First-principles data

When the etch step SF6(g) → 2 F (each on 1 Al) + SF4 (on 1 Ni), where the SF4 is held only through its F, with no bond from its S to the surface (SF6 breaking its S-F bond) on clean NiAl(110) slab (in-plane supercell area: 0.92 nm2) is calculated with r2SCAN+rVV10 (remark: a structure isn't fully relaxed), the F-S distance at the transition state (a bond that the reaction breaks) is 1.84 Å and the lower bound on the transition state's imaginary frequency is 383 cm-1. We ran r2SCAN+rVV10 on the etch step SF6(g) → 5 F (each on 3 Nb) + SF (on 3 Nb) (SF6 breaking its S-F bond) on bare Nb(110) surface (in-plane supercell area: 1.23 nm2) and found that its F-S distance at the transition state (a bond that the reaction breaks) is 1.64 Å and its lower bound on the transition state's imaginary frequency is 97 cm-1. When the etch step SF6(g) → F (on 1 Pd) + F (on 3 Pd) + SF4 (on 1 Pd), where the SF4 is held only through its F, with no bond from its S to the surface (SF6 breaking its S-F bond) on bare Pd(111) (1.05 nm² cell) is calculated with r2SCAN+rVV10 (remark: r2SCAN+rVV10's magnetism here may be an artefact), the F-S distance at the transition state (a bond that the reaction breaks) is 1.94 Å and the lower bound on the transition state's imaginary frequency is 278 cm-1. When the etch step SF6(g) → 3 F (each on 1 Si) + SF3 (near the surface, with no covalent bond to it), where the SF3 is held as a cation (SF6 breaking its S-F bond) on bare CoSi2(111), ending in a Si-Co-Si trilayer (1.10 nm² cell) is calculated with r2SCAN+rVV10, the F-S distance at the transition state (a bond that the reaction breaks) is 1.85 Å and the lower bound on the transition state's imaginary frequency is 455 cm-1. We ran r2SCAN+rVV10 on the etch step SF6(g) → 4 F (each on 3 Mo) + SF2 (on 2 Mo) (SF6 breaking its S-F bond) on bare Mo(110) (1.12 nm² cell) and found that its F-S distance at the transition state (a bond that the reaction breaks) is 1.66 Å and its lower bound on the transition state's imaginary frequency is 240 cm-1.